First-principles data

At the r²SCAN with HSE06 band edges level, Hf_{Zn} in ZnMgO2 (space group #26) (an ordered alloy, in the growth that favours it most, with chemical potentials relative to the elements of -4.84 eV for Hf and 0 eV for Zn) (remark: the host itself is unstable; the chemical potentials are unsure; not checked against measurements) shows an E_f(q = +2, E_F = E_VBM) of -4.15 eV and an energy of defect formation with the Fermi level at the gap centre of -0.28 eV.
According to r²SCAN with HSE06 band edges, B_{In} in Al7InN8 (space group #8) (an ordered alloy, with chemical potentials relative to the elements of -2.55 eV for B and 0 eV for In) (remark: not checked against measurements) has an E_f(q = +2, E_F = E_VBM) of 1.24 eV, an E_f(q = +1, E_F = E_VBM) of 1.18 eV, an E_f(q = 0, E_F = E_VBM) of 1.25 eV and an energy of defect formation with the Fermi level at the gap centre of 1.25 eV.
At the r²SCAN with HSE06 band edges level, Co_{i} in β-Ga2O3 (space group #12) (in the growth that favours it most, with chemical potentials relative to the elements of 0 eV for Co) (remark: a lower state may be missing; the defect may not keep this charge in a larger cell; an unsure finite-size correction; not checked against measurements) shows an E_f(q = +5, E_F = E_VBM) of -4.19 eV.
At the r²SCAN+rVV10 with HSE06 band edges level, Gd on B's site in h-BN (space group P63/mmc) (in the growth that favours it most, with chemical potentials relative to the elements of -2.83 eV for Gd and -1.77 eV for B) (remark: not converged with the cell's size; the guest's 4f shell is frozen; not checked against measurements) shows an E_f(q = 0, E_F = E_VBM) of 4.57 eV, an E_f(q = -1, E_F = E_VBM) of 9.64 eV, an E_f(q = -2, E_F = E_VBM) of 15.48 eV and an energy of defect formation with the Fermi level at the gap centre of 4.57 eV.